DFT (r2SCAN) predicts that Ir on In's site in ZnInGaO4 (R3m) (ordered model, neutral) has a displacement of Ir from the lattice site of 0.00 Å.